{"formula": "Zr3InN", "sg": "P4/mbm", "xc": "r2SCAN meta-GGA", "number of 4d electrons per zirconium atom in filled states": 2.9, "normalized first moment of the occupied Zr 4d projected density of states about EF [eV]": -2.20, "number of 5s electrons per indium atom in filled states": 1.1, "normalized first moment of the occupied In 5s projected density of states about EF [eV]": -6.51, "number of 5p electrons per indium atom in filled states": 2.5, "normalized first moment of the occupied In 5p projected density of states about EF [eV]": -2.47}
{"formula": "Bi2CmO4Br", "sg": "P4/mmm", "xc": "r2SCAN meta-GGA", "number of 6s electrons per bismuth atom in filled states": 1.7, "mean energy of the filled bismuth 6s states measured from the valence band edge [eV]": -9.37, "number of 6p electrons per bismuth atom in filled states": 1.4, "mean energy of the filled bismuth 6p states measured from the valence band edge [eV]": -4.44, "Cm 6d PDOS per atom integrated over occupied states": 1.1, "centre of the filled Cm 6d band with respect to the valence band maximum [eV]": -3.98}
{"formula": "Pd12Al3Bi", "sg": "P4/mmm", "xc": "r2SCAN meta-GGA", "number of 4d electrons per palladium atom in filled states": 9.3, "normalized first moment of the occupied Pd 4d projected density of states about EF [eV]": -2.81, "number of 3p electrons per aluminum atom in filled states": 1.9, "normalized first moment of the occupied Al 3p projected density of states about EF [eV]": -3.91, "number of 6s electrons per bismuth atom in filled states": 1.7, "normalized first moment of the occupied Bi 6s projected density of states about EF [eV]": -11.22}
{"formula": "Y4RhPd3", "sg": "Pmm2", "xc": "r2SCAN meta-GGA", "number of 4d electrons per yttrium atom in filled states": 1.9, "normalized first moment of the occupied Y 4d projected density of states about EF [eV]": -2.26, "number of 4d electrons per rhodium atom in filled states": 8.5, "normalized first moment of the occupied Rh 4d projected density of states about EF [eV]": -2.21, "number of 4d electrons per palladium atom in filled states": 9.3, "normalized first moment of the occupied Pd 4d projected density of states about EF [eV]": -3.45}
{"formula": "Cs4UO5", "sg": "I4/m", "xc": "r2SCAN meta-GGA", "number of 2p electrons per oxygen atom in filled states": 4.8, "mean energy of the filled oxygen 2p states measured from the valence band edge [eV]": -1.62}
{"formula": "Br2Cl4PuRb2", "sg": "C2/m, No. 12", "xc": "r²SCAN+U", "number of 4p electrons per rubidium atom in filled states": 6.0, "mean energy of the filled rubidium 4p states measured from the valence band edge [eV]": -9.12, "number of 6d electrons per plutonium atom in filled states": 2.3, "number of 5f electrons per plutonium atom in filled states": 4.9, "mean energy of the filled plutonium 5f states measured from the valence band edge [eV]": -1.59, "number of 4p electrons per bromine atom in filled states": 5.4}
{"formula": "Al7La2Zn", "sg": "P-4m2, No. 115", "xc": "r2SCAN meta-GGA", "number of 3p electrons per aluminum atom in filled states": 2.2, "normalized first moment of the occupied Al 3p projected density of states about EF [eV]": -3.40}
{"formula": "BiO4Pb2Rb", "sg": "C2, No. 5", "xc": "r2SCAN meta-GGA", "number of 6s electrons per bismuth atom in filled states": 1.6, "mean energy of the filled bismuth 6s states measured from the valence band edge [eV]": -8.60, "number of 6p electrons per bismuth atom in filled states": 1.6, "mean energy of the filled bismuth 6p states measured from the valence band edge [eV]": -3.15, "number of 2p electrons per oxygen atom in filled states": 5.0, "mean energy of the filled oxygen 2p states measured from the valence band edge [eV]": -2.02}
{"formula": "Pd3W", "sg": "Pmmn, No. 59", "xc": "r2SCAN meta-GGA", "number of 5d electrons per tungsten atom in filled states": 4.7, "normalized first moment of the occupied W 5d projected density of states about EF [eV]": -3.12, "number of 4d electrons per palladium atom in filled states": 9.2, "normalized first moment of the occupied Pd 4d projected density of states about EF [eV]": -3.74}
{"formula": "BLaMoO6", "sg": "P2_1, No. 4", "xc": "r2SCAN meta-GGA", "number of 2p electrons per boron atom in filled states": 1.1, "mean energy of the filled boron 2p states measured from the valence band edge [eV]": -5.06, "number of 2p electrons per oxygen atom in filled states": 4.8, "mean energy of the filled oxygen 2p states measured from the valence band edge [eV]": -2.11}
{"formula": "CuMnInTe3", "sg": "Cm", "xc": "r²SCAN+rVV10", "number of 5p electrons per indium atom in filled states": 1.7, "number of 5s electrons per tellurium atom in filled states": 1.7, "mean energy of the filled tellurium 5s states measured from the valence band edge [eV]": -11.42, "number of 5p electrons per tellurium atom in filled states": 4.6, "mean energy of the filled tellurium 5p states measured from the valence band edge [eV]": -2.95}
{"formula": "BiCl6In2Li", "sg": "P2_1/c, No. 14", "xc": "r²SCAN+rVV10", "number of 6s electrons per bismuth atom in filled states": 2.0, "mean energy of the filled bismuth 6s states measured from the valence band edge [eV]": -9.58, "number of 6p electrons per bismuth atom in filled states": 1.8, "number of 5s electrons per indium atom in filled states": 2.0, "mean energy of the filled indium 5s states measured from the valence band edge [eV]": -1.80, "number of 5p electrons per indium atom in filled states": 0.7}
{"formula": "La4N2Te3", "sg": "Pnma, No. 62", "xc": "r²SCAN+rVV10", "number of 5s electrons per tellurium atom in filled states": 1.7, "mean energy of the filled tellurium 5s states measured from the valence band edge [eV]": -10.58, "number of 5p electrons per tellurium atom in filled states": 4.6, "mean energy of the filled tellurium 5p states measured from the valence band edge [eV]": -2.22}
{"formula": "HfMo4Nb", "sg": "F-43m, No. 216", "xc": "r2SCAN meta-GGA", "number of 5d electrons per hafnium atom in filled states": 2.8, "normalized first moment of the occupied Hf 5d projected density of states about EF [eV]": -2.13, "number of 4d electrons per niobium atom in filled states": 4.1, "normalized first moment of the occupied Nb 4d projected density of states about EF [eV]": -2.03, "number of 4d electrons per molybdenum atom in filled states": 5.2, "normalized first moment of the occupied Mo 4d projected density of states about EF [eV]": -2.65}
{"formula": "Te2Ti3", "sg": "I4/mmm, No. 139", "xc": "r²SCAN+rVV10", "number of 3d electrons per titanium atom in filled states": 2.9, "normalized first moment of the occupied Ti 3d projected density of states about EF [eV]": -1.53, "number of 5s electrons per tellurium atom in filled states": 1.8, "normalized first moment of the occupied Te 5s projected density of states about EF [eV]": -12.07, "number of 5p electrons per tellurium atom in filled states": 4.4, "normalized first moment of the occupied Te 5p projected density of states about EF [eV]": -3.73}
{"formula": "Y4Mg5Co2", "sg": "P2/m", "xc": "r2SCAN meta-GGA", "number of 4d electrons per yttrium atom in filled states": 2.5, "normalized first moment of the occupied Y 4d projected density of states about EF [eV]": -1.51, "number of 3d electrons per cobalt atom in filled states": 7.9, "normalized first moment of the occupied Co 3d projected density of states about EF [eV]": -1.95}
{"formula": "Ce6NO5", "sg": "C2/m, No. 12", "xc": "r2SCAN meta-GGA", "number of 2p electrons per nitrogen atom in filled states": 3.8, "normalized first moment of the occupied N 2p projected density of states about EF [eV]": -3.43}
{"formula": "AlLa2Pd", "sg": "P4/mmm, No. 123", "xc": "r2SCAN meta-GGA", "number of 5d electrons per lanthanum atom in filled states": 2.2, "normalized first moment of the occupied La 5d projected density of states about EF [eV]": -1.95, "number of 4f electrons per lanthanum atom in filled states": 0.2, "normalized first moment of the occupied La 4f projected density of states about EF [eV]": -1.53, "number of 4d electrons per palladium atom in filled states": 9.2, "normalized first moment of the occupied Pd 4d projected density of states about EF [eV]": -3.14}
{"formula": "F5KSn", "sg": "C2/c, No. 15", "xc": "r2SCAN meta-GGA", "number of 2p electrons per fluorine atom in filled states": 5.6, "mean energy of the filled fluorine 2p states measured from the valence band edge [eV]": -1.27}
{"formula": "Au5PdZn6", "sg": "Cmmm, No. 65", "xc": "r2SCAN meta-GGA", "number of 4d electrons per palladium atom in filled states": 9.6, "normalized first moment of the occupied Pd 4d projected density of states about EF [eV]": -3.12, "number of 5d electrons per gold atom in filled states": 9.8, "normalized first moment of the occupied Au 5d projected density of states about EF [eV]": -5.14, "number of 3d electrons per zinc atom in filled states": 10, "normalized first moment of the occupied Zn 3d projected density of states about EF [eV]": -7.82}
{"formula": "MoO8TlW2", "sg": "P-3m1, No. 164", "xc": "r²SCAN+U", "number of 4d electrons per molybdenum atom in filled states": 3.9, "mean energy of the filled molybdenum 4d states measured from the valence band edge [eV]": -2.81, "number of 2p electrons per oxygen atom in filled states": 4.8, "mean energy of the filled oxygen 2p states measured from the valence band edge [eV]": -3.75}
{"formula": "CaNpO6Pt", "sg": "P-31c, No. 163", "xc": "r2SCAN meta-GGA", "number of 5d electrons per platinum atom in filled states": 7.5, "mean energy of the filled platinum 5d states measured from the valence band edge [eV]": -3.93, "number of 6d electrons per neptunium atom in filled states": 1.6, "mean energy of the filled neptunium 6d states measured from the valence band edge [eV]": -4.26, "number of 5f electrons per neptunium atom in filled states": 3.6, "mean energy of the filled neptunium 5f states measured from the valence band edge [eV]": -1.63}
{"formula": "Au6Ba12Rh", "sg": "R-3, No. 148", "xc": "r2SCAN meta-GGA", "number of 5p electrons per barium atom in filled states": 6.0, "normalized first moment of the occupied Ba 5p projected density of states about EF [eV]": -14.53, "number of 4d electrons per rhodium atom in filled states": 9.1, "normalized first moment of the occupied Rh 4d projected density of states about EF [eV]": -2.15, "number of 5d electrons per gold atom in filled states": 9.8, "normalized first moment of the occupied Au 5d projected density of states about EF [eV]": -4.82}
{"formula": "I6In2K3Rb", "sg": "C2/m, No. 12", "xc": "r²SCAN+rVV10", "number of 4p electrons per rubidium atom in filled states": 6.0, "mean energy of the filled rubidium 4p states measured from the valence band edge [eV]": -10.37, "number of 3p electrons per potassium atom in filled states": 6.0, "mean energy of the filled potassium 3p states measured from the valence band edge [eV]": -13.31, "number of 5s electrons per indium atom in filled states": 2.0, "mean energy of the filled indium 5s states measured from the valence band edge [eV]": -2.55}